Calculated properties

Crystal, Space group, System, Method, Surface energy per unit area [J/m2]
LiLa₂HO₃ (101) surface, Immm, "outermost layer half a plane of LiO, subsurface O", r²SCAN, 1.03
rhodium(III) fluoride (10-10) surface, R-3c, "outermost layer RhF₃, subsurface RhF₃", r²SCAN, 1.56
SrAu₂O₄ (121) surface, I4₁/a, "outermost layer half a plane of Au, subsurface O", r²SCAN, 1.33
yttrium polyphosphate (001) surface, P2₁/m, "outermost layer YO, subsurface O and P", r²SCAN, 0.82
BaMoF6, P-1, "(1-10) surface, ending in F over F and F", r2SCAN+U, 0.26
rock-salt magnesium monosulfide (100) surface, -, "outermost layer MgS, subsurface MgS", r²SCAN, 0.50
ScNiSi₃ (010) surface, Cmmm, "outermost layer 2 Si, subsurface Ni", r²SCAN, 2.11
CaCrNiAs₂ (001) surface, I-4m2, "outermost layer half a plane of Ca, subsurface As", r²SCAN, 0.61
Tm₆Ni₂Ga (101) surface, Immm, "outermost layer half a plane of Ga, subsurface TmNi", r²SCAN, 1.25
tetraindium tritelluride (120) surface, Pnnm, "outermost layer half a plane of Te, subsurface In", r2SCAN+rVV10, 0.44
Y6In2O, Fm-3m, "(110) surface, ending in half a plane of Y over Y2In2O", r²SCAN, 1.07
Ba₂Cu₂Cd₂S₅ (100) surface, C2/m, "outermost layer Ba, subsurface S", r²SCAN, 0.53
Mn3CoAl4, P4/mmm, "(100) surface, ending in half a plane of Al over Mn3Co", r²SCAN, 2.09
V₈Ru (310) surface, I4/mmm, "outermost layer 3 V, subsurface V₂Ru", r²SCAN, 2.97
Sm₂SCl₄ (311) surface, C2/c, "outermost layer 2 Cl, subsurface SCl", r²SCAN, 0.38
double perovskite Nd₂CoMnO₆ (111) surface, -, "outermost layer O, subsurface 3 O", r2SCAN+U, 1.40
beta-Li2TiO3, C2/c, "(001) surface, ending in half a plane of Li over 3 O", r²SCAN, 1.05
beta-molybdenum monoboride (001) surface, -, "outermost layer MoB, subsurface MoB", r²SCAN, 3.62
Y5Rh4Ir, P4/mmm, "(110) surface, ending in Y5Rh4Ir over Y5Rh4Ir", r²SCAN, 1.43
CaBi₂O₅ (023) surface, Cmcm, "outermost layer O, subsurface O and O", r²SCAN, 0.49
calcite-type scandium orthoborate (10-14) surface, -, "outermost layer O, subsurface ScBO", r²SCAN, 0.97
DyNi2Ge2, I4/mmm, "(103) surface, ending in Ni over Ge", r²SCAN, 1.22
Ti₄SiN₂ (130) surface, Cmcm, "outermost layer Si, subsurface Ti", r²SCAN, 1.69
europium dicarbide (001) surface, I4/mmm, "outermost layer C, subsurface Eu", r²SCAN, 0.76